Fe3CoRh4As8 (Cm) by optPBE-vdW (remark: doubtful: it includes the strain energy of another functional's geometry) => energy of mixing from CoRhAs2 and FeRhAs2 in the Pmn21 structure -5.538 meV/atom
Ti2Co3Al (P4/mmm), neutral Al-on-Ti antisite, 24-atom cell by r²SCAN => density of states within about 0.4 eV of the Fermi level 0.383 states/eV per atom, spin polarisation near the Fermi level 69.21 %, net spin moment of the cell 7.578 μB, largest spin moment on one atom 1.239 μB
tetragonal ScZrRuCo (No. 99) by HSE (remark: doubtful) => largest spin moment on one atom 1.466 μB
tetragonal PdZnIn₄ (101) surface (No. 123), 7.4 Å film by GGA-PBEsol => calculated band gap 0.00 eV
Th3P4-type Zr₃N₄ by DD-RSH-CAM => calculated widest gap near the Fermi level 1.547 eV, calculated gap between filled and empty levels 1.547 eV [experimental value: band gap 1.6 eV (cubic (c-Zr3N4))]
IrGe4 (P3121), Bi substituting for Ge (site 2 of 3), 1 in 24 by optB88-vdW => density of states within about 0.4 eV of the Fermi level 0.216 states/eV per atom
monoclinic ordered Ga₀.₄Al₀.₆P (100) surface (No. 5), 4.3 Å film by r²SCAN => electron affinity 4.57 eV
La2AsSb (R-3m), Bi substituting for Sb, 1 in 7 by r²SCAN => lattice constant a 4.503 Å, lattice constant c 22.22 Å, mean distance from the doped site to its 6 nearest neighbours 3.279 Å, change in volume per atom 0.333 %
tetragonal VAu₃ (100) surface (No. 129), 9.3 Å film by r2SCAN+SOC (remark: doubtful: it includes the strain energy of another functional's geometry) => surface energy 1.25 J/m²
orthorhombic Co₂Pt₃ (No. 69) by GGA-PBEsol (remark: doubtful: it relaxed to a cell whose proportions differ from the given one's by over 8%) => elastic constant C13 195.6 GPa, elastic constant C33 357.4 GPa, elastic constant C44 135.2 GPa, largest spin moment on one atom 1.936 μB, Poisson's ratio (Hill average) 0.300, longitudinal speed of sound in a polycrystal 4.899 km/s
tetragonal WFeIr₆ (No. 123), substitutional Pt impurity at the Ir site (site 2 of 2), 1 in 24 by r²SCAN => substitution energy -0.06 eV
tetragonal Na₂BaSiSe₄ (100) surface (No. 121), 3.7 Å film by HSE12s => ionization potential 6.05 eV
tetragonal FeCo₂Al₃ (No. 123) by GGA-PBEsol => lattice constant a 2.826 Å, lattice constant c 8.499 Å, density 6.228 g/cm³, mean distance to the nearest neighbour 2.443 Å, shortest distance between two atoms 2.443 Å
monoclinic SrCa₂PbTe₄ (No. 10), substitutional Bi impurity at the Te site (next to 3 Ca, 1 Pb and 2 Sr), 1 in 16 by r²SCAN => lattice constant a 7.976 Å, lattice constant b 4.642 Å, lattice constant c 7.973 Å, mean distance from the doped site to its 6 nearest neighbours 3.307 Å, change in volume per atom 0.586 %
tetragonal LaAg₄Al₂ (100) surface (No. 139), 10.4 Å film by HSE => calculated band gap 0.00 eV
rhombohedral LaSc₃O₆ (No. 146) by GGA-PBEsol => static permittivity 23.4